First-principles data

DFT (PBEsol) predicts that an individual P atom on the (100) surface of Al (remark: not checked against measurements) has an adatom adsorption energy, E<sub>ads</sub> = E(slab+atom) − E(slab) − E(atom) of -4.915 eV.
DD-PBE0 on HSE06 geometries predicts that gold substituting for gallium (AuGa) in indium gallium zinc oxide (#10) (Ga and Zn ordered in rows, charge -1, spin 1/2, about Cs symmetry, nucleus: Au with 5 O at 2.07 to 2.35 Å, part of the defect and with the most spin) (remark: transition-metal guests' couplings missed their lab check; the orbital term is left out, and may be large) has an isotropic hyperfine parameter a for ¹⁹⁷Au of -15.2 MHz and a gold-197 anisotropic hf parameter b (A∥ = a + 2b) of 24.2 MHz.
PBEsol on HSE06 geometries predicts that an O vacancy (charge +2; 2.6 Å into the amorphous Al2O3 from the interface; nearest its centre are Al at 1.7 Å, O at 1.8 Å and O at 2.0 Å) in a stack of amorphous-Al<sub>2</sub>O<sub>3</sub>/β-Ga<sub>2</sub>O<sub>3</sub>(-201) stack (remark: atoms' shifts narrowly missed their lab check; one small model of the interface; the glass has partly ordered; includes a wider rearrangement of the stack) has an initial-state shift in the 2p binding energy of one aluminum atom caused by the defect centered 3.4 Å away of 0.44 eV, an initial-state shift in the 1s binding energy of one oxygen atom caused by the defect centered 3.4 Å away of 0.73 eV, an initial-state contribution to the defect-induced O 1s binding-energy shift ΔE<sub>B</sub> of an individual atom 3.5 Å from the defect center (algebraically lower of 2 distinct shifts at that distance) of 0.45 eV, a defect-induced initial-state O 1s binding-energy shift for one atom 3.5 Å from the defect center (higher-valued of 2 site types at that distance) of 0.74 eV and an initial-state shift in the 2p binding energy of one aluminum atom caused by the defect centered 3.6 Å away of 0.63 eV.
rev-vdW-DF2 predicts that a 2-atom Rh cluster on α-cristobalite SiO2(101) with 2.4 OSiMe3 and 2.4 OH per nm² (unreacted with the surface) (remark: the same calculation in r2SCAN+rVV10 missed its lab check; may include a change of the surface itself; an atom lies within the surface; the two forms lie at unlike depths, so it's no preference of shape; rests on an intact structure that is metastable against reacting with the surface) has an E(heaped or upright) − E(flat-lying) of 0.93 eV.
r2SCAN on HSE06 geometries gives fluorine substituting for oxygen next to a hydrogen interstitial (F<sub>O</sub>–H<sub>i</sub>) in theta-aluminum(III) oxide (charge +1, spin 1/2, on the O site with 3 Al at a mean 1.83 Å, about C1 symmetry, nucleus: O with 1 H at 1.44 Å and 3 Al at 1.79 to 1.94 Å, 1.44 Å from the atom with the most spin) (remark: this charge is never the stable one; in a test radical the isotropic part was over 25% off the all-electron value) an isotropic hyperfine parameter a for ¹⁷O of -171 MHz and an electron–nuclear dipolar coupling constant T for ¹⁷O (A∥ = A<sub>iso</sub> + 2T) of -37.0 MHz.
HSE06 hybrid DFT gives technetium substituting for silicon (TcSi) in β-trisilicon tetranitride (net spin 2 μB at charge -5 and 1 μB at charge -6) (remark: an unsure charge correction; such energies were too low in their lab check) a vertical electron photoionization energy of the defect in charge state -6 of 0.95 eV and a vertical optical emission energy, defect to valence band, charge -6 before capture of 4.82 eV.
transition-state theory with Eckart tunneling on ωB97M-V//ωB97X-D3(BJ) predicts that the gas-phase protolysis Ti(N(CH3)2)4 + (CH3)2NNH2 → Ti(CH3N(CH3)NH)(N(CH3)2)3 + HN(CH3)2 (remark: this method missed its lab check on rates) has a log10 of the per-collision reaction probability at 100 °C in the high-pressure limit of -12.3, a log10 of the per-collision reaction probability at 200 °C in the high-pressure limit of -11.4, a log10 of the per-collision reaction probability at 300 °C in the high-pressure limit of -10.7 and a log10 of the per-collision reaction probability at 400 °C in the high-pressure limit of -10.1.
HSE06 on r2SCAN geometries predicts that a Zn atom (bonded to 4 O; 2.80 Å from the defect) at an O vacancy holding one H (charge -1; as H on metal; the missing O was bonded to 2 In and 2 Zn; nearest metals Zn at 2.1 Å, In at 2.2 Å, In at 2.3 Å, Zn at 2.8 Å and Zn at 3.0 Å) in amorphous In-Zn mixed oxide with a molar In-to-Zn ratio of 1:3 (remark: such values missed their lab check; a learned potential made the glass; it may ionize in a larger cell; metals trap two of the electrons, and in HSE06 such forms are almost never as stable as charge +1) has a ⁶⁷Zn quadrupole coupling constant (C_Q) of -25.5 MHz.
r2SCAN+rVV10//rev-vdW-DF2 gives RuO<sub>4</sub> on Al/Ru-terminated RuAl(110) (remark: the same calculation in rev-vdW-DF2 missed its lab check; the slab's lower magnetic state isn't used) a ΔE<sub>ads</sub> (negative for stable adsorption) of -7.05 eV and a formation energy E<sub>f</sub> with respect to solid ruthenium and gaseous H<sub>2</sub>O and H<sub>2</sub> of 0.13 eV.
r2SCAN meta-GGA gives a Ga atom (bonded to 4 O; 2.58 Å from the defect) at an O vacancy (charge +2; the missing O was bonded to 1 In and 2 Ga; nearest metals In at 1.9 Å, Ga at 2.5 Å, Ga at 2.6 Å, Ga at 3.0 Å and Ga at 3.3 Å) in amorphous indium gallium zinc oxide with an atomic ratio of In:Ga:Zn = 2:3:1 (remark: such values missed their lab check; a learned potential made the glass) a NQCC C_Q for Ga-71 of 13.7 MHz and an EFG asymmetry parameter η of 0.71.
ωB97M(2) with measured sublimation enthalpies and rev-vdW-DF2's formation energy of the solid gives the reaction CoCp2(g) + Si2H6(g) → CoSi2(s) + 5 C2H2(g) + 3 H2(g) (remark: the same calculation in ωB97M-V missed its lab check) a reaction enthalpy ΔH at T = 298 K of 8.31 eV.
DFT (PBEsol) predicts that Al–Gd co-doped polar o-phase Hf<sub>0.5</sub>Zr<sub>0.5</sub>O<sub>2</sub> (Pca2_1) with Al on 3.12% and Gd on 3.12% of cation sites, compensated by vacancies on 1.56% of O sites (stress-free, one quasi-random Hf15Zr15AlGdO63 cell, uniform polarization reversal through the tetragonal structure) (remark: not checked against measurements) has a switching barrier E<sub>b</sub> of 39.0 meV per formula unit, an energy of the polarization-reversed state with respect to the starting state, for a fixed dopant arrangement of 9.0 meV per formula unit and a half the switched polarization along c of 48.0 μC/cm².